Computed values

Formula & System & Theory & Remark & Result \\
\hline
pristine monoclinic HfO2(001) & F atom (in C5HF6O2; bonded to C; F-C 1.32 Å; one of 2 alike) of reacted hexafluoroacetylacetone (enol) (split into C5HF6O2 (on Hf and O) and H (on O)), areal coverage of 0.95 per square nanometer & HSE06 ΔSCF on r2SCAN+rVV10 geometries & its lab check passed, but had no case like this; the surface is metastable, as it has a lower form; other products may be lower & F 1s binding energy (referenced to the vacuum level of the adsorbate-free surface, calibrated to one measured line) 693.39 eV \\
pristine hexagonal La2O3(0001) & F atom (bonded to 2 La of the surface) of reacted ClF3 (split into ClF (on La) and 2 × F (on La)), areal coverage of 0.83 per square nanometer & r2SCAN ΔSCF on r2SCAN+rVV10 geometries & its lab check passed, but had no case like this; other products may be lower; a little less sure, as it converged slowly & F 1s binding energy (referenced to the vacuum level of the adsorbate-free surface, calibrated to one measured line) 688.58 eV \\
Al2O3/As-terminated In0.5Ga0.5As(001) & added F atom (bonded to 1 Al at 1.71 Å; 0.8 Å into the amorphous Al2O3 from the interface) at an As dangling bond (backed by one As, one Ga and one In) with added F (charge -1; spin moment 1 μB; 0.2 Å into the In0.5Ga0.5As from the interface) in a stack & HSE06 ΔSCF & atoms' shifts narrowly missed their lab check; one small model of the interface; the alloy is an ordered stand-in; the mean of any spin-split line; the passivant doesn't stay bonded at the defect; the defect has rebonded away from its first site & F 1s BE referenced to the In0.5Ga0.5As VBM (calibrated to a single experimental peak) 683.26 eV \\
fluorinated wurtzite ZnO(10-10) (F coverage 11.9 nm⁻²) & F atom (bonded to 3 Zn of the surface) of reacted F2 (split into 2 × F (on Zn)), areal coverage of 0.75 per square nanometer & PBEsol ΔSCF on r2SCAN+rVV10 geometries & its lab check passed, but had no case like this; the surface is metastable, as it has a lower form; other products may be lower & F 1s binding energy (referenced to the vacuum level of the adsorbate-free surface, calibrated to one measured line) 691.72 eV \\
Si(100)-(2×1), with one F on each dimer atom & surface F atom (bonded to Si, and to Al of the adsorbate; 0.1 Å above the adsorbate-free surface's top heavy atom) beside intact adsorbed AlCl3, coverage 0.85 per nm² & r2SCAN ΔSCF on r2SCAN+rVV10 geometries & its lab check passed, but had no case like this; at best metastable, as a reacted form is lower & F 1s binding energy (referenced to the vacuum level of the adsorbate-free surface, calibrated to one measured line) 693.48 eV \\